Task: estimate the r2SCAN result for NaGeAs in No. 160 (temperature: 900, doping: 20).
Answer: conductivity effective mass at an electron concentration of 10²⁰ cm⁻³ and 900 K 0.30 m_e, n-type Fermi surface complexity factor N_v*K* at 10²⁰ cm⁻³ and 900 K 6.2, doping-optimised n-type power factor along the most favourable axis at 900 K for a 10 fs scattering time 86.8 μW/(cm K²), conductivity effective mass at a hole concentration of 10²⁰ cm⁻³ and 900 K 0.45 m_e, p-type Fermi surface complexity factor N_v*K* at 10²⁰ cm⁻³ and 900 K 3.5 and maximum p-type power factor along the best axis at 900 K (τ = 10 fs) 106.6 μW/(cm K²)